formula; system; theory; remark; result
an isolated pair of neutral Zr and Hg atoms; lowest electronic state found, relative to the separate atoms; scalar-relativistic ωB97M-V; not checked against measurements; "energy relative to the separated atoms at R = 0.8 Å 707.0 eV; energy relative to the separated atoms at R = 0.9 Å 430.5 eV; energy relative to the separated atoms at R = 1 Å 268.7 eV; energy relative to the separated atoms at R = 1.1 Å 171.8 eV; energy relative to the separated atoms at R = 1.2 Å 112.1 eV; energy relative to the separated atoms at R = 1.3 Å 74.44 eV"
isolated neutral S–Pt atom pair; lowest electronic state found, relative to the separated-atom limit; scalar-relativistic r2SCAN; not checked against measurements; "energy relative to the separated atoms at R = 0.3 Å 7316.4 eV; energy relative to the separated atoms at R = 0.35 Å 4910.1 eV; energy relative to the separated atoms at R = 0.4 Å 3405.0 eV; energy relative to the separated atoms at R = 0.45 Å 2407.4 eV; energy relative to the separated atoms at R = 0.5 Å 1736.2 eV; energy relative to the separated atoms at R = 0.6 Å 962.5 eV"
an isolated pair of neutral N and Ru atoms; lowest electronic state found, relative to the separate atoms; scalar-relativistic LDA; not checked against measurements; "energy relative to the separated atoms at R = 0.15 Å 10098.7 eV; energy relative to the separated atoms at R = 0.2 Å 5937.2 eV; energy relative to the separated atoms at R = 0.25 Å 3732.6 eV; energy relative to the separated atoms at R = 0.3 Å 2437.3 eV; energy relative to the separated atoms at R = 0.35 Å 1651.7 eV; energy relative to the separated atoms at R = 0.4 Å 1160.3 eV"
isolated neutral F–Au atom pair; lowest electronic state found, relative to the separated-atom limit; scalar-relativistic r2SCAN; not checked against measurements; "energy relative to the separated atoms at R = 0.25 Å 6847.4 eV; energy relative to the separated atoms at R = 0.3 Å 4399.3 eV; energy relative to the separated atoms at R = 0.35 Å 2945.4 eV; energy relative to the separated atoms at R = 0.4 Å 2052.5 eV; energy relative to the separated atoms at R = 0.45 Å 1471.8 eV; energy relative to the separated atoms at R = 0.5 Å 1072.0 eV"
isolated neutral Al–Ba atom pair; lowest electronic state found, relative to the separated-atom limit; scalar-relativistic ωB97M-V; not checked against measurements; "energy relative to the separated atoms at R = 0.6 Å 791.1 eV; energy relative to the separated atoms at R = 0.7 Å 482.2 eV; energy relative to the separated atoms at R = 0.8 Å 302.8 eV; energy relative to the separated atoms at R = 0.9 Å 200.5 eV; energy relative to the separated atoms at R = 1 Å 139.7 eV; energy relative to the separated atoms at R = 1.1 Å 100.5 eV"
isolated neutral C–S atom pair; lowest electronic state found, relative to the separated-atom limit; scalar-relativistic MP2; not checked against measurements; "energy relative to the separated atoms at R = 0.07 Å 12350.0 eV; energy relative to the separated atoms at R = 0.1 Å 7317.5 eV; energy relative to the separated atoms at R = 0.125 Å 5147.5 eV; energy relative to the separated atoms at R = 0.2 Å 2318.8 eV; energy relative to the separated atoms at R = 0.25 Å 1511.1 eV; energy relative to the separated atoms at R = 0.3 Å 1017.2 eV"
isolated neutral Be–Tl atom pair; lowest electronic state found, relative to the separated-atom limit; scalar-relativistic CCSD(T); not checked against measurements; "energy relative to the separated atoms at R = 0.3 Å 2128.2 eV; energy relative to the separated atoms at R = 0.35 Å 1458.1 eV; energy relative to the separated atoms at R = 0.4 Å 1025.8 eV; energy relative to the separated atoms at R = 0.45 Å 742.2 eV; energy relative to the separated atoms at R = 0.5 Å 551.8 eV; energy relative to the separated atoms at R = 0.6 Å 325.5 eV"
isolated neutral Na–Pt atom pair; lowest electronic state found, relative to the separated-atom limit; scalar-relativistic LDA; not checked against measurements; "energy relative to the separated atoms at R = 0.25 Å 8157.7 eV; energy relative to the separated atoms at R = 0.3 Å 5208.8 eV; energy relative to the separated atoms at R = 0.35 Å 3492.9 eV; energy relative to the separated atoms at R = 0.4 Å 2437.0 eV; energy relative to the separated atoms at R = 0.45 Å 1743.7 eV; energy relative to the separated atoms at R = 0.5 Å 1266.4 eV"
isolated neutral Co–Nb atom pair; lowest electronic state found, relative to the separated-atom limit; scalar-relativistic Hartree-Fock; not checked against measurements; "energy relative to the separated atoms at R = 0.6 Å 991.5 eV; energy relative to the separated atoms at R = 0.7 Å 534.9 eV; energy relative to the separated atoms at R = 0.8 Å 297.1 eV; energy relative to the separated atoms at R = 0.9 Å 172.6 eV; energy relative to the separated atoms at R = 1 Å 104.4 eV; energy relative to the separated atoms at R = 1.1 Å 64.61 eV"
isolated neutral Zr–Au atom pair; lowest electronic state found, relative to the separated-atom limit; scalar-relativistic MP2; not checked against measurements; "energy relative to the separated atoms at R = 0.35 Å 10637.6 eV; energy relative to the separated atoms at R = 0.8 Å 684.2 eV; energy relative to the separated atoms at R = 0.9 Å 412.1 eV; energy relative to the separated atoms at R = 1 Å 252.7 eV; energy relative to the separated atoms at R = 1.1 Å 157.4 eV; energy relative to the separated atoms at R = 1.2 Å 99.30 eV"
isolated neutral Mg–Cs atom pair; lowest electronic state found, relative to the separated-atom limit; scalar-relativistic r2SCAN; not checked against measurements; "energy relative to the separated atoms at R = 3 Å 0.607 eV; energy relative to the separated atoms at R = 3.25 Å 0.291 eV; energy relative to the separated atoms at R = 3.5 Å 0.042 eV; energy relative to the separated atoms at R = 3.75 Å -0.093 eV"
an isolated pair of neutral Mg and Lu atoms; lowest electronic state found, relative to the separate atoms; scalar-relativistic MP2; not checked against measurements; "energy relative to the separated atoms at R = 0.25 Å 8130.2 eV; energy relative to the separated atoms at R = 0.3 Å 5179.6 eV; energy relative to the separated atoms at R = 0.35 Å 3427.1 eV; energy relative to the separated atoms at R = 0.4 Å 2366.0 eV; energy relative to the separated atoms at R = 0.45 Å 1687.5 eV; energy relative to the separated atoms at R = 0.5 Å 1226.6 eV"
isolated neutral Tc–Pb atom pair; lowest electronic state found, relative to the separated-atom limit; scalar-relativistic Hartree-Fock; "not checked against measurements; lacks spin-orbit coupling, which matters here"; "energy relative to the separated atoms at R = 1.8 Å 13.54 eV; energy relative to the separated atoms at R = 2 Å 5.799 eV; energy relative to the separated atoms at R = 2.2 Å 1.934 eV; energy relative to the separated atoms at R = 2.4 Å 0.121 eV"
an isolated pair of neutral Na and Se atoms; lowest electronic state found, relative to the separate atoms; scalar-relativistic PBE0; not checked against measurements; "energy relative to the separated atoms at R = 1.1 Å 39.57 eV; energy relative to the separated atoms at R = 1.2 Å 26.75 eV; energy relative to the separated atoms at R = 1.3 Å 18.40 eV; energy relative to the separated atoms at R = 1.4 Å 12.63 eV; energy relative to the separated atoms at R = 1.5 Å 8.467 eV; energy relative to the separated atoms at R = 1.6 Å 5.396 eV"
isolated neutral N–Tc atom pair; lowest electronic state found, relative to the separated-atom limit; scalar-relativistic ωB97M-V; not checked against measurements; "energy relative to the separated atoms at R = 1 Å 28.73 eV; energy relative to the separated atoms at R = 1.1 Å 13.17 eV; energy relative to the separated atoms at R = 1.2 Å 4.150 eV; energy relative to the separated atoms at R = 1.3 Å -0.911 eV; energy relative to the separated atoms at R = 1.4 Å -3.530 eV"
isolated neutral Be–B atom pair; lowest electronic state found, relative to the separated-atom limit; scalar-relativistic Hartree-Fock; not checked against measurements; "energy relative to the separated atoms at R = 0.05 Å 4344.0 eV; energy relative to the separated atoms at R = 0.07 Å 2811.7 eV; energy relative to the separated atoms at R = 0.1 Å 1725.6 eV; energy relative to the separated atoms at R = 0.125 Å 1250.2 eV; energy relative to the separated atoms at R = 0.15 Å 948.0 eV; energy relative to the separated atoms at R = 0.2 Å 588.8 eV"
an isolated pair of neutral Ar and Te atoms; lowest electronic state found, relative to the separate atoms; scalar-relativistic LDA; not checked against measurements; "energy relative to the separated atoms at R = 2 Å 2.792 eV; energy relative to the separated atoms at R = 2.2 Å 1.239 eV; energy relative to the separated atoms at R = 2.4 Å 0.694 eV; energy relative to the separated atoms at R = 2.6 Å 0.507 eV; energy relative to the separated atoms at R = 2.8 Å 0.170 eV; energy relative to the separated atoms at R = 3 Å 0.015 eV"
isolated neutral As–In atom pair; lowest electronic state found, relative to the separated-atom limit; scalar-relativistic r2SCAN; not checked against measurements; "energy relative to the separated atoms at R = 0.3 Å 9807.8 eV; energy relative to the separated atoms at R = 0.35 Å 6604.2 eV; energy relative to the separated atoms at R = 0.4 Å 4667.5 eV; energy relative to the separated atoms at R = 0.45 Å 3307.4 eV; energy relative to the separated atoms at R = 0.5 Å 2359.8 eV; energy relative to the separated atoms at R = 0.6 Å 1302.4 eV"
isolated neutral Cl–Te atom pair; lowest electronic state found, relative to the separated-atom limit; scalar-relativistic Hartree-Fock; not checked against measurements; "energy relative to the separated atoms at R = 0.6 Å 956.7 eV; energy relative to the separated atoms at R = 0.7 Å 572.7 eV; energy relative to the separated atoms at R = 0.8 Å 357.5 eV; energy relative to the separated atoms at R = 0.9 Å 234.7 eV; energy relative to the separated atoms at R = 1 Å 158.9 eV; energy relative to the separated atoms at R = 1.1 Å 109.1 eV"
isolated neutral Cr–Tl atom pair; lowest electronic state found, relative to the separated-atom limit; scalar-relativistic Hartree-Fock; "not checked against measurements; lacks spin-orbit coupling, which matters here"; "energy relative to the separated atoms at R = 1.6 Å 19.07 eV; energy relative to the separated atoms at R = 1.8 Å 8.993 eV; energy relative to the separated atoms at R = 2 Å 4.172 eV; energy relative to the separated atoms at R = 2.2 Å 1.838 eV; energy relative to the separated atoms at R = 2.4 Å 0.726 eV; energy relative to the separated atoms at R = 2.6 Å 0.217 eV"
isolated neutral Sc–Lu atom pair; lowest electronic state found, relative to the separated-atom limit; scalar-relativistic Hartree-Fock; not checked against measurements; "energy relative to the separated atoms at R = 0.7 Å 605.2 eV; energy relative to the separated atoms at R = 0.8 Å 361.7 eV; energy relative to the separated atoms at R = 0.9 Å 223.3 eV; energy relative to the separated atoms at R = 1 Å 142.6 eV; energy relative to the separated atoms at R = 1.1 Å 92.90 eV; energy relative to the separated atoms at R = 1.2 Å 62.43 eV"
isolated neutral Sb–Re atom pair; lowest electronic state found, relative to the separated-atom limit; scalar-relativistic ωB97M-V; "not checked against measurements; lacks spin-orbit coupling, which matters here"; "energy relative to the separated atoms at R = 1.1 Å 193.2 eV; energy relative to the separated atoms at R = 1.2 Å 126.3 eV; energy relative to the separated atoms at R = 1.3 Å 83.28 eV; energy relative to the separated atoms at R = 1.4 Å 55.56 eV; energy relative to the separated atoms at R = 1.5 Å 36.71 eV; energy relative to the separated atoms at R = 1.6 Å 23.62 eV"
an isolated pair of neutral Na and La atoms; lowest electronic state found, relative to the separate atoms; scalar-relativistic ωB97M-V; not checked against measurements; "energy relative to the separated atoms at R = 0.2 Å 10775.6 eV; energy relative to the separated atoms at R = 0.25 Å 6640.2 eV; energy relative to the separated atoms at R = 0.3 Å 4409.2 eV; energy relative to the separated atoms at R = 0.35 Å 3043.1 eV; energy relative to the separated atoms at R = 0.4 Å 2138.9 eV; energy relative to the separated atoms at R = 0.45 Å 1542.5 eV"
isolated neutral Hf–Bi atom pair; lowest electronic state found, relative to the separated-atom limit; scalar-relativistic MP2; not checked against measurements; energy relative to the separated atoms at R = 1.1 Å 223.1 eV
isolated neutral V–Tl atom pair; lowest electronic state found, relative to the separated-atom limit; scalar-relativistic Hartree-Fock; not checked against measurements; "energy relative to the separated atoms at R = 0.7 Å 768.8 eV; energy relative to the separated atoms at R = 0.8 Å 458.6 eV; energy relative to the separated atoms at R = 0.9 Å 286.7 eV"
isolated neutral O–Ti atom pair; lowest electronic state found, relative to the separated-atom limit; scalar-relativistic r2SCAN; "not checked against measurements; r2SCAN's free Ti atom has a configuration that isn't the lowest in CCSD(T)"; "energy relative to the separated atoms at R = 1.3 Å -3.510 eV; energy relative to the separated atoms at R = 1.4 Å -5.865 eV"
isolated neutral Mg–Tc atom pair; lowest electronic state found, relative to the separated-atom limit; scalar-relativistic r2SCAN; "not checked against measurements; r2SCAN's free Tc atom has a configuration that isn't the lowest in CCSD(T)"; "energy relative to the separated atoms at R = 0.9 Å 143.5 eV; energy relative to the separated atoms at R = 1 Å 94.55 eV; energy relative to the separated atoms at R = 1.1 Å 61.82 eV; energy relative to the separated atoms at R = 1.2 Å 40.13 eV; energy relative to the separated atoms at R = 1.3 Å 26.40 eV; energy relative to the separated atoms at R = 1.4 Å 17.65 eV"
isolated neutral Rh–Hf atom pair; lowest electronic state found, relative to the separated-atom limit; scalar-relativistic ωB97M-V; not checked against measurements; "energy relative to the separated atoms at R = 0.35 Å 10750.1 eV; energy relative to the separated atoms at R = 0.4 Å 7343.1 eV; energy relative to the separated atoms at R = 0.45 Å 5108.2 eV; energy relative to the separated atoms at R = 0.5 Å 3581.7 eV; energy relative to the separated atoms at R = 0.6 Å 1894.5 eV; energy relative to the separated atoms at R = 0.7 Å 1073.2 eV"
isolated neutral Ar–Ni atom pair; lowest electronic state found, relative to the separated-atom limit; scalar-relativistic Hartree-Fock; not checked against measurements; "energy relative to the separated atoms at R = 0.5 Å 971.4 eV; energy relative to the separated atoms at R = 0.6 Å 532.7 eV; energy relative to the separated atoms at R = 0.7 Å 292.1 eV; energy relative to the separated atoms at R = 0.8 Å 169.9 eV; energy relative to the separated atoms at R = 0.9 Å 105.4 eV; energy relative to the separated atoms at R = 1 Å 68.88 eV"
an isolated pair of neutral Si and Y atoms; lowest electronic state found, relative to the separate atoms; scalar-relativistic r2SCAN; not checked against measurements; "energy relative to the separated atoms at R = 0.2 Å 10172.7 eV; energy relative to the separated atoms at R = 0.25 Å 6261.6 eV; energy relative to the separated atoms at R = 0.3 Å 4077.5 eV; energy relative to the separated atoms at R = 0.35 Å 2802.2 eV; energy relative to the separated atoms at R = 0.4 Å 2016.6 eV; energy relative to the separated atoms at R = 0.45 Å 1490.9 eV"
isolated neutral O–Ca atom pair; lowest electronic state found, relative to the separated-atom limit; scalar-relativistic PBE0; not checked against measurements; "energy relative to the separated atoms at R = 0.8 Å 72.11 eV; energy relative to the separated atoms at R = 0.9 Å 40.46 eV; energy relative to the separated atoms at R = 1 Å 22.87 eV; energy relative to the separated atoms at R = 1.1 Å 12.68 eV; energy relative to the separated atoms at R = 1.2 Å 6.336 eV; energy relative to the separated atoms at R = 1.3 Å 2.088 eV"
an isolated pair of neutral As and Ir atoms; lowest electronic state found, relative to the separate atoms; scalar-relativistic PBE0; "not checked against measurements; lacks spin-orbit coupling, which matters here"; "energy relative to the separated atoms at R = 1 Å 197.2 eV; energy relative to the separated atoms at R = 1.1 Å 122.8 eV; energy relative to the separated atoms at R = 1.2 Å 75.15 eV; energy relative to the separated atoms at R = 1.3 Å 44.96 eV; energy relative to the separated atoms at R = 1.4 Å 25.88 eV; energy relative to the separated atoms at R = 1.5 Å 13.81 eV"